Calculated properties

Calculations on Ni<sub>3</sub>RuGeSi<sub>3</sub> in Pm with PBE yield a mean distance from the Ru site to its 10 nearest neighbours of 2.590 Å.